DFT results

SevenNet-0 (machine-learned potential) gives CuAgLa2Se4 (Pma2) a maximum zone-centre phonon frequency ω_max of the modelled cell of 191.8 cm⁻¹. PET-OMAD-S (machine-learned potential) gives Be4Mg2P3N (Cm) a maximum zone-centre phonon frequency ω_max of the modelled cell of 682.1 cm⁻¹ and a MgBe2N2–MgBe2P2 mixing energy (P-3m1 endmembers as reference) of 159.5 meV/atom. PBEsol gives TiHfPbSrO6 (I-4) a maximum zone-centre phonon frequency ω_max of the modelled cell of 811.8 cm⁻¹. PET-OMat-S (machine-learned potential) predicts that Si3Ge5 (P-43m) has a maximum zone-centre phonon frequency ω_max of the modelled cell of 391.4 cm⁻¹ and a mixing enthalpy (reference states: Si and Ge, both in space group Fd-3m) of 22.04 meV/atom.